Formula & Symmetry & System & Theory & Remark & Result \\
\hline
L12 CoPt₃ & - & Ti_Co defect, 25% Ti-doped & PBEsol+DMFT & - & maximum long-time d-shell magnetic moment in the paramagnetic phase 1.674 Bohr magnetons; maximum equal-time d-shell moment 1.913 Bohr magnetons \\
SrNi₂F₆ & P3̄1m & - & PBEsol+DMFT & - & maximum long-time d-shell magnetic moment in the paramagnetic phase 1.934 Bohr magnetons; maximum equal-time d-shell moment 1.951 Bohr magnetons \\
NaRhS₂ & P3̄m1 & - & PBEsol+DMFT & - & maximum long-time d-shell magnetic moment in the paramagnetic phase 0.000 Bohr magnetons; maximum equal-time d-shell moment 1.158 Bohr magnetons \\
Mg₂RuIrZn₂ & Pm & - & PBEsol+DMFT & - & maximum long-time d-shell magnetic moment in the paramagnetic phase 0.354 Bohr magnetons; maximum equal-time d-shell moment 1.397 Bohr magnetons; mass enhancement m*/m 1.359 \\
AuCr₄GaS₈ & F4̄3m & V_S⁰ defect (next to 1 Au and 3 Cr), cell size N_atoms = 28 & PBEsol+DMFT & not the ground state & maximum long-time d-shell magnetic moment in the paramagnetic phase 3.652 Bohr magnetons; maximum equal-time d-shell moment 3.804 Bohr magnetons \\
Ta₄Mo(100) slab & I4/m & 7.3 Å thick & PBEsol+DMFT & - & maximum long-time d-shell magnetic moment in the paramagnetic phase 0.155 Bohr magnetons; maximum equal-time d-shell moment 1.787 Bohr magnetons; mass enhancement m*/m 1.043 \\
Ni₂VPO₇ & Cm & - & PBEsol+DMFT & - & maximum long-time d-shell magnetic moment in the paramagnetic phase 1.881 Bohr magnetons; maximum equal-time d-shell moment 1.915 Bohr magnetons \\
HgHfTiAg & Cmm2 & - & PBEsol+DMFT & - & maximum long-time d-shell magnetic moment in the paramagnetic phase 0.132 Bohr magnetons; maximum equal-time d-shell moment 1.666 Bohr magnetons; mass enhancement m*/m 1.099 \\